Computed values

[r²SCAN+rVV10] Mg4In14Sb17 (space group P3m1, No. 156): density = 5.35 g/cm³, decomposition energy (negative if stable) = 26 meV/atom, cohesion energy = 2.84 eV atom⁻¹, density of states at the Fermi level = 0.11 per eV per atom